[r2SCAN+U] Ba4FeTaO8 [Cmmm] (remark: without LO-TO splitting): top zone-centre optical mode = 770 cm^-1
[DFT-r2SCAN] LaSc₃S₆ [P2₁/m] (remark: without LO-TO splitting): top zone-centre optical mode = 364 cm^-1
[DFT-r2SCAN] LaAl(BO3)2 [R-3] (remark: without LO-TO splitting): top zone-centre optical mode = 1265 cm^-1
[DFT-r2SCAN] LaRh₃Ga₂ [P6/mmm] (remark: has imaginary modes; without LO-TO splitting): top zone-centre optical mode = 281 cm^-1
[DFT-r2SCAN] Sr2HoNbO6 [P21/c] (remark: without LO-TO splitting): top zone-centre optical mode = 788 cm^-1
[DFT-r2SCAN] Ti₄O₃N [Pm3̄m] (remark: has imaginary modes; without LO-TO splitting): top zone-centre optical mode = 529 cm^-1
[DFT-r2SCAN] Bi₂CrO₆ [Aea2] (remark: without LO-TO splitting): top zone-centre optical mode = 940 cm^-1
[DFT-r2SCAN] Zn₂TiF₈ [C2/m] (remark: without LO-TO splitting): top zone-centre optical mode = 641 cm^-1